Calculated properties

* CaFeOS (Cmc2$_{1}$, no. 36): MACE-MPA-0 (machine-learned potential) (remark: doubtful: it relaxed to a cell whose proportions differ from the given one's by over 8%) Hill-averaged shear modulus G$_{H}$ 23.06 GPa, Hill-averaged Young's modulus 61.37 GPa, highest phonon frequency at q = 0 for the cell used in the calculation 437.4 cm^-1, Poisson's ratio ν$_{H}$ in the Hill approximation 0.331, longitudinal wave velocity of the polycrystalline aggregate 5.271 km/s, polycrystalline transverse sound velocity 2.651 km/s
* GaBP$_{2}$ (R3m, no. 160): PET-OMat-S (machine-learned potential) Hill-averaged shear modulus G$_{H}$ 69.52 GPa, Hill-averaged Young's modulus 170.7 GPa, C11 190.4 GPa, C12 48.08 GPa, C13 53.33 GPa, C33 258.3 GPa
* MgZrIrAl (F-43m): WC Hill-averaged shear modulus G$_{H}$ 63.14 GPa, Hill-averaged Young's modulus 165.9 GPa, C11 190.7 GPa, C12 127.6 GPa, C44 100.2 GPa
* Hf$_{3}$Nb$_{3}$Ge$_{2}$Si (P$\bar{6}$2m, no. 189): SevenNet-0 (machine-learned potential) Hill-averaged shear modulus G$_{H}$ 40.71 GPa, Hill-averaged Young's modulus 112.4 GPa, C11 219.3 GPa, C12 136.5 GPa, C13 126.1 GPa, C33 202.5 GPa